First-principles data

We ran PBE+D3(BJ) on tetragonal ordered CdS0.5Se0.5 [P-4m2, No. 115] (shear strain of +3.6% between the [100] and [001] directions) (remark: without LO-TO splitting) and found that its maximum zone-center phonon frequency (no LO-TO splitting) is 250 1/cm. When rhombohedral MgB2ZrO6 [R-3, No. 148] (under biaxial strain of -0.75% in the (0001) plane) is calculated with GLLB-SC, the reciprocal of the direction-averaged inverse hole effective mass is 2.305 m_e.